- Fe5CoPtNi intermetallic in P4/mmm, +1.6% [010] uniaxial strain: DFT-r2SCAN D(E) averaged from about 0.2 eV below to about 0.2 eV above E_F 0.811 states/eV per atom, spin polarization near the Fermi level -64.14 %, highest spin magnetic moment among all atomic sites 3.009 μB
- cadmium indium selenide (CdIn2Se4) in P-42m, strained +6.75% in shear between [110] and [001]: DFT-PBEsol (remark: doubtful) static ε_r 12